Sr₂UCu₂S₅ (No. 12) | HSE06 | calculated band gap 1.5 eV
Mg6S4SeTe (Cm) | PET-OMat-S (machine-learned potential) (remark: without LO-TO splitting) | ω_max(Γ) 359 cm^-1